DFT results

Calculations on a substitutional tin impurity at the chromium site (Sn$_{\mathrm{Cr}}$) in Tl$_2$Cr$_2$PbO$_8$ (space group R$\bar{3}$m, #166) (substitution level 1/4) with DFT-HSE06 yield a calculated widest band gap in the vicinity of the Fermi level of 2.354 eV and a calculated energy gap between occupied and unoccupied states of 2.354 eV.
Calculations on a substitutional oxygen impurity at the selenium site (O$_{\mathrm{Se}}$) in Sb$_2$Se$_2$Te (space group R$\bar{3}$m, #166) (substitution level 1/14) with HSE06+D3(BJ) yield a calculated widest band gap in the vicinity of the Fermi level of 0.910 eV and a calculated energy gap between occupied and unoccupied states of 0.910 eV.
With DFT-HSE06, we obtain for a substitutional nitrogen impurity at the oxygen site (N$_{\mathrm{O}}$) in CdPbO$_3$ (space group R$\bar{3}$, #148) (substitution level 1/18) a calculated widest band gap in the vicinity of the Fermi level of 0.790 eV, a calculated energy gap between occupied and unoccupied states of 0.790 eV, a total spin moment per cell of 1 μ_B and a maximum atom-resolved spin moment of 0.807 μ_B.
With DFT-r2SCAN, we obtain for a substitutional calcium impurity at the gallium site (Ca$_{\mathrm{Ga}}$) in Ga$_2$S$_2$Te (space group I4$_1$md, #109) (25% Ca-doped) a calculated widest band gap in the vicinity of the Fermi level of 1.209 eV and a calculated energy gap between occupied and unoccupied states of 0.658 eV.
Calculations on a substitutional cadmium impurity at the silver site (Cd$_{\mathrm{Ag}}$) in K$_2$AgSb (space group Cmcm, #63) (substitution level 1/8) with r²SCAN0 yield a calculated widest band gap in the vicinity of the Fermi level of 1.175 eV, a total spin moment per cell of 1 μ_B and a maximum atom-resolved spin moment of 0.083 μ_B.
With HSEsol, we obtain for a neutral arsenic vacancy defect (v$_{\mathrm{As}}$) (next to 2 Ga and 2 In) in In$_2$Ga$_3$AlAs$_6$ (space group P2, #3) (supercell of 24 atoms) a calculated widest band gap in the vicinity of the Fermi level of 0.820 eV and a calculated energy gap between occupied and unoccupied states of 0.000 eV.
With DFT-HSE06, we obtain for a substitutional nickel impurity at the silicon site (Ni$_{\mathrm{Si}}$) in zinc metasilicate (space group Ibam, #72) (substitution level 1/8) a calculated widest band gap in the vicinity of the Fermi level of 1.554 eV, a calculated energy gap between occupied and unoccupied states of 1.152 eV, a total spin moment per cell of 4 μ_B and a maximum atom-resolved spin moment of 2.188 μ_B.
With DFT-r2SCAN, we obtain for a substitutional strontium impurity at the lanthanum site (Sr$_{\mathrm{La}}$) (site 1 of 3) in La$_3$BiO$_3$ (space group C2/m, #12) (substitution level 1/18) a calculated widest band gap in the vicinity of the Fermi level of 0.783 eV and a calculated energy gap between occupied and unoccupied states of 0.000 eV.